Simulation summary

gas-phase reaction [HfCl4]2 → 2 HfCl4 by a collision-limit estimate on CCSD(T)//PBE0-D3(BJ) (remark: not checked against measurements; at the collision or kT/h limit) => log10 of the upper-bound first-order rate constant (s⁻¹) in the high-pressure limit at 200 °C 13.0
single gas-phase pair of neutral Be and Xe atoms, lowest electronic state found, relative to the separate atoms by scalar-relativistic CCSD(T) (remark: not checked against measurements) => V(r = 0.4 Å) 897.0 eV, V(r = 0.45 Å) 672.6 eV, V(r = 0.6 Å) 308.0 eV, V(r = 0.7 Å) 192.0 eV, V(r = 0.8 Å) 125.6 eV, V(r = 0.9 Å) 86.05 eV
AlMe3 adsorbed on bare Ge(111), with adatoms and rest atoms (2×2), coverage 0.60 per nm², intact by HSE06-D3//r2SCAN+rVV10 (remark: the same calculation in r2SCAN+rVV10 missed its lab check; counts from the monomer, though the vapour can be largely dimers; at best metastable, as a reacted form is lower in r2SCAN+rVV10) => adsorption energy, negative when adsorption is favourable -1.09 eV
single gas-phase pair of neutral V and Ga atoms, lowest electronic state found, spin-unrestricted by scalar-relativistic r2SCAN => ⟨S²⟩ value at R = 1.2 Å 2.14, ⟨S²⟩ value at R = 1.3 Å 2.16, ⟨S²⟩ value at R = 1.4 Å 2.08, ⟨S²⟩ value at R = 1.5 Å 2.12, ⟨S²⟩ value at R = 1.6 Å 12, ⟨S²⟩ value at R = 1.8 Å 12
the reaction TiHNCl* → TiHCl* + N* on N/Ti-terminated TiN(100) by harmonic transition-state theory on optB88-vdW//rev-vdW-DF2 (remark: the same calculation in rev-vdW-DF2 missed its lab check on barriers) => base-10 logarithm of the forward reaction rate constant in s⁻¹ at 200 °C -19.6, base-10 logarithm of the forward reaction rate constant in s⁻¹ at 300 °C -14.0, base-10 logarithm of the forward reaction rate constant in s⁻¹ at 400 °C -10.0, log10 kb (s⁻¹ per site, unit coverages) at 300 °C 11.2
the gas-phase dissociation LuI2 → LuI + I by CCSD(T)//ωB97X-D3(BJ) (remark: not checked against measurements) => D_0 2.97 eV
the gas-phase dissociation AlH(OSiMe3) → Al(OSiMe3) + H by ωB97M-V//ωB97X-D3(BJ) (remark: not checked against measurements) => D_0 1.28 eV
pristine Mo(110), reaction MoO2Cl2 → MoOCl2* + O* at a full inhibitor layer of ethanol (bound by EtOH → C2H5O* + ½ H2; 5.9 per nm²), 1.54 nm² cell, gas at 10 Pa by transition-state theory on optB88-vdW//r2SCAN+rVV10 (remark: not checked against measurements; from a constrained structure, not a true saddle; the adsorbed precursor is ionized, so this holds only at about one per cell; the inhibitors move aside, over an unknown barrier; the rate leaves out the wait in a deeper state, so may be far too fast; the top may be a constrained point on the way into the layer; with estimated vibrations) => log10 of the rate constant from the adsorbed state in s⁻¹ at 400 °C 9.0
NaTl (space group P6_3/mmc), r2SCAN structure by LAK + Boltzmann transport with a constant mean free path (remark: the same calculation in r2SCAN missed its lab check; so anisotropic that a polycrystal's value can lie far from the mean) => ordinary low-field Hall coefficient RH for B ∥ a at 295 K (negative for electrons) -94.9 ×10⁻¹⁰ m³/C, RH (ordinary, B → 0, B ∥ c, T = 295 K, negative if electron-like) -18.6 ×10⁻¹⁰ m³/C, ordinary Hall coefficient R0 in the weak-field limit at 295 K, averaged over directions (negative for electron-like carriers) -69.4 ×10⁻¹⁰ m³/C
interstitial C inside the layer in free-standing monolayer 1T-PtSe2 by HSE06 (remark: the same atoms are lower as another defect; such values missed their lab check) => (+/0) donor level above the valence band 0.50 eV, (+/0) donor level below the conduction band 1.48 eV, (+1/0) charge transition level relative to the vacuum level -5.63 eV, (0/−) acceptor level above the valence band 1.50 eV, (0/−) acceptor level below the conduction band 0.48 eV, (0/-1) charge transition level relative to the vacuum level -4.63 eV
substitutional Ni at a site 4.6 Å below the Ru(10-10) surface by BEEF-vdW on rescaled rev-vdW-DF2 geometries (remark: the same calculation in rev-vdW-DF2 missed its lab check on pure metals) => substitution energy relative to bulk Ru and ferromagnetic bulk Ni 0.31 eV
hydroxylated m-ZrO2(-111) with 4.5 bridging OH/nm², reaction Hf(MeCp)2Me(OMe) → Hf(MeCp)2(OMe)* + Me* (Hf(MeCp)2Me(OMe) = methoxo(methyl)bis(methylcyclopentadienyl)hafnium), 1.33 nm² cell by HSE06-D3(BJ)//r2SCAN+rVV10 (remark: r2SCAN+rVV10 missed its lab check on barriers; includes a rearrangement of the surface) => barrier height measured from the adsorbed state 1.11 eV
(3 OH + H2O)/AlN(0001) with one adsorbate atop every surface Al, band of the O-H stretch of hydrogen-bonded OH2 bonded to Al (the highest in wavenumber of 6 such; one mode per cell), 1.0 nm² cell by PBEsol (remark: not checked against measurements; the slab has an unscreened polarization field; rough, from few k-points) => integrated IR absorption intensity per cell, summed over both in-plane polarisations 1100 km/mol
the gas-phase protolysis CuCl + CH3CH(CH3)OH → Cu(CH3CH(CH3)O) + HCl by CCSD(T)//ωB97X-D3(BJ) (remark: the same calculation in ωB97M-V missed its lab check on transition metals' reaction enthalpies) => ΔHr(T = 298 K) 112.3 kJ/mol
Ir(111)-(2×2)-O (θ = 1/4, fcc sites), surface Ir atom (bonded to 9 Ir, and to P of the adsorbate; 1.2 Å below the adsorbate-free surface's top heavy atom) beside reacted PH3 (split into HP (on Ir and O), OH (with O from the slab, with no bond to the surface) and H (on Ir)), coverage 0.98 per nm² by r2SCAN+rVV10 (remark: other products may be lower) => minimum Ir–Ir bond length 2.72 Å, longest Ir-Ir bond distance 2.78 Å, Ir–P bond length to the adsorbate 2.22 Å
c-[CH2CHCHCHCHCH] adsorbed on RuAl(100) with Al termination by rev-vdW-DF2 => net charge of the adsorbed species by Bader analysis -2.13 e, work function shift on adsorption at 1 adsorbate per 1.07 nm² 0.43 eV, highest harmonic vibrational frequency of the adsorbate 3030 cm-1
amorphous Si3N4 with 4.3 NH2 and 4.3 NH per 100 Å² of surface, reaction N-H* + Ru(EtCp)(NC4H4) → N-Ru(NC4H4)* + EtCpH (Ru(EtCp)(NC4H4) = (ethylcyclopentadienyl)(pyrrolyl)ruthenium), 1.16 nm² cell, gas at 10 Pa by transition-state theory on rev-vdW-DF2//r2SCAN+rVV10 (remark: this method missed its lab check on sticking probabilities; a structure isn't fully relaxed; its edge-sharing tetrahedra may be unusually reactive; one patch of a glass that a learned potential made; the product can fall back, so it assumes a further step that takes 1 s; the slab has a lower form; with estimated vibrations) => common logarithm of the net per-site reaction rate in s⁻¹ at 150 °C, competition from other reactions ignored -24.4, common logarithm of the net per-site reaction rate in s⁻¹ at 250 °C, competition from other reactions ignored -22.6, common logarithm of the net per-site reaction rate in s⁻¹ at 350 °C, competition from other reactions ignored -20.5, common logarithm of the net per-site reaction rate in s⁻¹ at 450 °C, competition from other reactions ignored -17.4
gas-phase reaction SnMe3(NHEt) → SnMe3 + NHEt by PBE0-D3(BJ) => Sn-N internuclear distance to the outgoing ligand in the undissociated reactant 2.040 Å, summed Wiberg-Mayer bond order to the departing ligand 0.82, relaxed force constant of the bond that breaks 254 N/m, sum of Bader atomic charges over the leaving ligand in the reactant -0.57 e, vertical electronic dissociation energy (unrelaxed fragments) 300 kJ/mol
gas-phase dissociative electron attachment e⁻ + MoCl3(NCMe) → MoCl3⁻ + MeCN, NCMe: acetonitrile by B2GP-PLYP-D3(BJ)//ωB97X-D3(BJ) (remark: not checked against measurements) => thermodynamic energy threshold E_thr at 0 K -1.58 eV
sinoite (Si2N2O), defect pair of substitutional P on the Si site and a H interstitial defect, charge +1, spin 1/2, about C1 symmetry, nucleus: Si with 1 O at 1.62 Å and 3 N at 1.72 to 1.74 Å, 2.82 Å from the atom with the most spin by r2SCAN on HSE06 geometries (remark: this charge is never the stable one) => spin density integrated over the atom's Voronoi cell -0.001 electrons
H_i point defect near the interface of a-Al2O3 on a-InGaZn4O7, 1.5 Å into the amorphous Al2O3 from interface 2, bonded to 1 O at charge +1, bonded to 2 In at charge -1 by HSE06 (remark: one site in one model; one charge is only metastable; its depth differs with its charge; this method missed its lab check; includes rebonding) => 1D configuration coordinate offset ΔQ, charge states +1/-1 13.7 amu^½ Å
reaction 2 RuCl2(CO)3(g) + 13/3 SiH3N(CH3)2(g) → Ru2Si3(s) + 4/3 SiHCl3(g) + 13/3 CH3NCH2(g) + 6 CO(g) + 8 H2(g) by optB88-vdW//rev-vdW-DF2 (remark: this method missed its lab check, putting depositions too far uphill) => electronic reaction energy ΔEr 4.51 eV, ΔG_rxn (200 °C, each gas at 1 bar) -4.82 eV, ΔG_rxn (300 °C, each gas at 1 bar) -6.48 eV, ΔG_rxn (400 °C, each gas at 1 bar) -8.15 eV
α-cristobalite SiO2(101) with 4.9 single silanols per nm², band of the bend of OH bonded to Hf (2 modes per cell) at the reacting site before the step Hf-O-H* + SiH3(NiPr2) → Hf-O-SiH3* + HNiPr2 (earlier: HfCl4 binds at O-H and loses Cl as HCl, then H2O replaces the grafted group's Cl with OH, releasing HCl (three times)), 1.6 nm² cell by PBEsol (remark: such values missed their lab check in r2SCAN+rVV10; less sure, as it couples to atoms that were held) => intensity-weighted band center in the harmonic approximation 647 cm-1
hydrogen-occupied oxygen vacancy (one H) in a-In-Ga-Zn-O, metal atomic ratio In:Ga:Zn = 4:2:3, charge -1, with H bonded to In at 1.79 Å, In at 2.13 Å, In at 2.30 Å, and 2.56 Å from the nearest O by r2SCAN (remark: a learned potential made the glass; this method's wavenumbers just missed their lab check) => frequency of the highest harmonic H mode 1602 cm-1, QB(H) -0.47 e
pristine W(110), reaction HfCp(NMe2)3 → C11H22HfN3* + H* (by C-H scission; HfCp(NMe2)3 = (cyclopentadienyl)tris(dimethylamido)hafnium) at a full inhibitor layer of N,N-dimethylaniline (bound by PhNMe2 → C8H10N* + ½ H2; 2.0 per nm²), 1.48 nm² cell, gas at 10 Pa by transition-state theory on rev-vdW-DF2//r2SCAN+rVV10 (remark: not checked against measurements; a product has no bond to the surface, and might desorb; assumes that the H is carried off; with estimated vibrations) => common logarithm of the net per-site reaction rate in s⁻¹ at 150 °C, competition from other reactions ignored -16.2, common logarithm of the net per-site reaction rate in s⁻¹ at 250 °C, competition from other reactions ignored -14.5, common logarithm of the net per-site reaction rate in s⁻¹ at 350 °C, competition from other reactions ignored -13.3
hydroxyl-terminated bixbyite In2O3(111) with 3.4 bridging OH groups per square nanometer, band of the bend of OH bonded to two In (3 modes per cell), 1.8 nm² cell by PBEsol (remark: not checked against measurements) => IR intensity per cell with the field normal to the surface 0.5 km/mol
Ni3Si (space group Pm-3m), bound H–vacancy pair, with the vacancy on the Si site, by RPBE on rescaled r2SCAN geometries (remark: not checked against measurements) => common logarithm of the vacancy content per matrix atom that puts half of the H in H–vacancy complexes at 100 °C -5.3, common logarithm of the vacancy content per matrix atom that puts half of the H in H–vacancy complexes at 400 °C -3.6, common logarithm of the vacancy content per matrix atom that puts half of the H in H–vacancy complexes at 800 °C -2.8
4H-SiC (space group P6_3mc), defect pair of substitutional B on the Si site and substitutional O on the C site, in its lowest form at each charge by HSE06 (remark: not checked against measurements) => Ω_rel at q = 0 -5.6 Å^3, biaxial strain coefficient of the formation energy, (001) plane, tensile strain positive, charge state q = 0 82 meV/%, rate of change of the formation energy with uniaxial-stress tensile strain along [100], q = 0, lowest value over orientations -15 meV/%, highest slope of formation energy vs. tensile strain among defect orientations, uniaxial stress along [100], charge 0 127 meV/%
elementary step CH2CCC* → CH2C* + C2* on CoSi(100) with mixed Co/Si termination by RPBE//rev-vdW-DF2 (remark: not checked against measurements) => reaction energy E_rxn, non-interacting separate adsorbates 0.63 eV
Cu2O (space group Pn-3m), substitutional P on the O site, with the pure elements as reservoirs by HSE06 (remark: not checked against measurements) => defect formation energy E^f for a mid-gap Fermi level 2.63 eV, favoured charge state with the Fermi energy at the middle of the band gap -1 e, formation energy in the 0 charge state with the Fermi level at the valence band maximum 2.95 eV, formation energy in the -1 charge state with the Fermi level at the valence band maximum 3.65 eV
hydroxylated (010) face of beta-Ga2O3, bearing 5.8 terminal and 5.8 bridging OH per square nanometer, onto which 1.5 HF per square nanometer have been adsorbed, reaction HF(g) → HF(surface, split or whole), 1.37 nm² cell by r2SCAN+rVV10 (remark: not checked against measurements) => mean reaction energy between zero coverage and this coverage -1.51 eV, mean reaction energy between 0.7 nm⁻² and this coverage -1.50 eV
amorphous HfO2 with 6.7 OH per nm², reaction O-H* + HfCp(NMe2)3 → O-Hf(C5H5)(NMe2)2* + HNMe2 (HfCp(NMe2)3 = (cyclopentadienyl)tris(dimethylamido)hafnium) at a full inhibitor layer of 1,3-dimethylimidazol-2-ylidene (bound by IMe + H* → C5H9N2*; 0.8 per nm²), 1.19 nm² cell, gas at 10 Pa by transition-state theory on r2SCAN+rVV10 (remark: not checked against measurements; from a constrained structure, not a true saddle; one patch of a glass that a learned potential made; the rate leaves out the wait in a deeper state, so may be far too fast; the top may be a constrained point on the way into the layer; with estimated vibrations) => Arrhenius activation energy of the reaction from the adsorbed state at 250 °C 0.42 eV, log10 A (s⁻¹), reaction from the adsorbed state, 250 °C 13.1, log10 of the rate constant from the adsorbed state in s⁻¹ at 250 °C 9.1, lg(k_rev/s⁻¹), T = 250 °C -0.8, log10 of the reaction probability at 250 °C -2.3